Task: estimate the MACE-MPA-0 (machine-learned potential) result for the point defect Ti_Zr (6-fold site) in Ni2Zr4N (Fd-3m) (1 of 16 replaced).
Answer: substitution energy 0.02 eV

Q: What does PBEsol give for the point defect Cl_O in rutile-type RuO2 (1 of 16 replaced)?
A: The substitution energy is 2.47 eV.